DFT results

## gas-phase reaction Zn(iPr-amd)(C2H5) → Zn(iPr-amd) + C2H5, iPr-amd: N,N'-diisopropylacetamidinate
rev-vdW-DF2//PBE0-D3(BJ) results
remark: not checked against measurements
ΔH<sub>rxn</sub> at 298 K: 270.0 kJ/mol

## an isolated pair of neutral Br and Ag atoms, lowest electronic state found, relative to the separate atoms
scalar-relativistic ωB97M-V results
remark: not checked against measurements
V(r = 1.3 Å): 45.09 eV
V(r = 1.4 Å): 28.27 eV
V(r = 1.5 Å): 17.28 eV
V(r = 1.6 Å): 10.02 eV
V(r = 1.8 Å): 2.012 eV
V(r = 2 Å): -1.411 eV

## (0001) surface of 4H-polytype SiC after Cl displaces 6.1 OH per nm² from an adlayer of one OH on each top Si, reaction OH(surface) + 1/2 Cl2(g) → Cl(surface) + 1/2 O2(g) + 1/2 H2(g), 0.98 nm² cell
HSE06//r²SCAN+rVV10 results
remark: r2SCAN+rVV10 missed its lab check on metals; on the hexagonally stacked one of this polytype's two terraces; the starting surface has a lower form
coverage-averaged reaction energy, 0 → this coverage: 2.15 eV

## bare Ru(0001), surface Ru atom (bonded to H and 9 Ru; level with the adsorbate-free surface's top heavy atom) beside intact adsorbed AlEt3, coverage 0.99 per nm²
PBEsol ΔSCF on r²SCAN+rVV10 geometries results
remark: its lab check passed, but had no case like this; partly dissociated, with a bond stretched by over 18%
Ru 3d5/2 core-electron binding energy (CEBE) from E<sub>F</sub> on a scale anchored to one measured line: 279.71 eV
ΔBE(Ru 3d5/2) vs. the substrate peak: -0.28 eV

## otherwise H-terminated diamond (111) surface, reaction C2H2(g) → C2H2* (addition to dangling bonds; one C atom bonds to the bare site) at a bare C atom, a neighbouring C bears H, 0.88 nm² cell
r²SCAN+rVV10 results
remark: this method missed its lab check on barriers
surface reaction barrier from the adsorbed reactant, E<sub>act</sub>: 0.27 eV
TS energy vs. separated reactants: 0.05 eV
reverse activation barrier E<sub>a</sub>(rev): 1.08 eV
ΔE‡_overall, largest rise from any state to a subsequent one: 0.27 eV

## clean Si0.25Ge0.75(001)-2×1, band of the bend of SiH bonded to two Ge and Si (2 modes per cell) at the reacting site after the step Si2H6(g) → Si2H5* + H* (at the two atoms of one dimer (bare Si and bare Si)), 2.5 nm² cell
r²SCAN+rVV10 results
remark: the product may have lower forms
intensity-weighted band center in the harmonic approximation: 610 cm⁻¹
harmonic wavenumber ν̃ of the deuterated analogue (D instead of H): 458 cm⁻¹

## polar orthorhombic HfO<sub>2</sub> (space group 29) with cation-site Ca at 3.12% and compensating O vacancies on 1.56% of the O sublattice, (111) film at -2% biaxial strain, one quasi-random Hf31CaO63 cell, uniform polarization reversal through the tetragonal structure
r²SCAN+rVV10 results
remark: not checked against measurements; the tetragonal structure is no minimum here, so the path may pass by others
energy barrier for polarization reversal: 61.0 meV per formula unit
ΔE(reversed − initial), same dopant site occupancy: 24.1 meV per formula unit
½ΔP on switching, c-axis component: 52.8 μC cm⁻²
spontaneous polarisation normal to the film surface, P<sub>s</sub>,⊥: 31.5 μC cm⁻²

## zinc-blende GaAs [F-43m], interstitial P, charge +1, no free-carrier scattering, 1e20 defects/cm³
r²SCAN + T-matrix and Boltzmann transport results
remark: this method missed its lab check on dopants that give free carriers; the defect's scattering is probably a little low
lattice thermal conductivity κ<sub>L</sub> at 200 K: 22.3 W/m-K
lattice thermal conductivity κ<sub>L</sub> at 400 K: 14.1 W/m-K
lattice thermal conductivity κ<sub>L</sub> at 600 K: 10.4 W/m-K